Simulation summary

CuIn in I4/m, (100) surface, 14.1 Å film by HISS (remark: doubtful: it includes the strain energy of another functional's geometry) -> E_surf 0.85 J/m^2
Cd5S3SeTe in Imm2, (100) face, film thickness 8.5 Å by mBEEF (remark: doubtful: it includes the strain energy of another functional's geometry) -> E_surf 0.31 J/m^2
intermetallic MoZn3 in Pm-3m, (111) face, film thickness 11.0 Å by rev-vdW-DF2 (remark: doubtful: it includes the strain energy of another functional's geometry) -> E_surf 1.98 J/m^2
TiMnRh2 in P4/mmm, (110) surface, 4.3 Å film by PBEsol -> E_surf 2.06 J/m^2
tantalum niobium phosphide (Ta2NbP3) in R32, (10-10) face, film thickness 8.2 Å by r²SCAN -> E_surf 2.62 J/m^2
HgGeS in P3m1, (11-20) face, film thickness 5.3 Å by HSE06 (remark: doubtful: it includes the strain energy of another functional's geometry) -> E_surf 0.24 J/m^2
intermetallic PdAu2Zn2 in R-3m, (10-11) face, film thickness 10.8 Å by MS0 (remark: doubtful: it includes the strain energy of another functional's geometry) -> E_surf 1.34 J/m^2
BaAgZn2 in R3m, (11-20) surface, 6.7 Å film by PET-OMAD-S (machine-learned potential) -> E_surf 0.62 J/m^2
intermetallic CaPtGa2 in Cmcm, (001) face, film thickness 6.9 Å by PBEsol -> E_surf 1.18 J/m^2
intermetallic HfZrNb2Sn2 in I4mm, (100) face, film thickness 6.0 Å by PET-OMat-S (machine-learned potential) -> E_surf 1.73 J/m^2
Ga-III, (101) face, film thickness 9.5 Å by HSE06 (remark: doubtful: it includes the strain energy of another functional's geometry) -> E_surf 0.48 J/m^2 [measured: Ga (Cmce): mean surface energy 0.77 J/m² (293 K)]
Sr2ZnNAs in P2_1/m, (010) face, film thickness 6.0 Å by MS-PBEl (remark: doubtful: it includes the strain energy of another functional's geometry) -> E_surf 0.89 J/m^2
intermetallic Ir3RhAl4 in I4/mmm, (100) face, film thickness 10.6 Å by r²SCAN+SOC (remark: doubtful: it includes the strain energy of another functional's geometry) -> E_surf 2.02 J/m^2
lanthanum zinc oxide (La4Zn2O) in I4/mmm, (001) face, film thickness 21.8 Å by r²SCAN -> E_surf 0.77 J/m^2
Ni6SnTeSe in I4mm, (100) face, film thickness 3.7 Å by HSEsol (remark: doubtful: it includes the strain energy of another functional's geometry) -> E_surf 1.44 J/m^2
intermetallic Pt5Ni7 in C2/m, (001) face, film thickness 16.4 Å by HISS (remark: doubtful: it includes the strain energy of another functional's geometry) -> E_surf 1.88 J/m^2